First-principles data

formula  space group  system  functional  workfunction [eV]
Ba$_2$GaSnN  P2$_1$/m  (100) facet  r²SCAN  1.77
Y$_2$TiN$_3$  P$\bar{3}$m1  (10$\bar{1}$2) facet  r²SCAN  2.01
Mo$_5$GeB$_2$  I4/mcm  (001) facet  r²SCAN  4.51
TmTi2Pd9  P4/mmm  (113) surface  r²SCAN  4.65
YWC2  Pnma  (103) surface  GGA-PBEsol  3.53
Ga$_2$AsS  P4/mmm  (103) facet  r²SCAN  4.64
Hf$_4$RuCu  P4/mmm  (110) facet  r²SCAN  4.06
Cu$_6$Sn$_5$  C2/c  (510) facet  r²SCAN  4.53